Ag1 Li2 Na2 Rb3 Te4 (space group Fmm2)
functional: hybrid DFT (HSE06)
effective mass of electrons: 0.28 m_e